{"compound": "Ti-Hf-Ta-In compound Ti₆HfTa₂In₃", "space_group": "#65", "method": "PBEsol", "mean density of states in a window of roughly ±0.4 eV centred on E_F [states/eV per atom]": 1.172}
{"compound": "MgTaPt2", "space_group": "P4/mmm", "method": "MS-PBEl", "mean density of states in a window of roughly ±0.4 eV centred on E_F [states/eV per atom]": 0.400}